First-principles data

1. orthorhombic SSn [Pnma, No. 62], scheme: MBD-FI, parts: layers: HSE06+TS (on r2SCAN+rVV10's structures) exfoliation energy from HSE06 with the Tkatchenko–Scheffler correction 33.0 meV/Å²
2. PbFCl-type BrCaH, scheme: MBD-FI, parts: layers: HSE06+TS (on r2SCAN+rVV10's structures) exfoliation energy from HSE06 with the Tkatchenko–Scheffler correction 32.1 meV/Å²